HZO (space group Pc), hydrogen–tungsten defect pair (Hᵢ–W_{Hf}), polar orthorhombic phase, Hf and Zr in alternate (001) planes, charge +1, spin 1, about C1 symmetry, nucleus: W with 7 O at 2.03 to 2.21 Å and 1 H at 2.41 Å, part of the defect and with the most spin by PBEsol on HSE06 geometries (remark: transition-metal guests' couplings missed their lab check; the orbital term is left out, and may be large; the isotropic part lacks core polarization) -> axial ¹⁸³W hyperfine coupling b (A∥ = a + 2b) 9.48 MHz